Simulation summary

Within HSE, AlAs2B [Pmm2, No. 25] (under biaxial strain of +3% in the (001) plane, other dimensions fixed) is found to have a calculated band gap of 0.92 eV.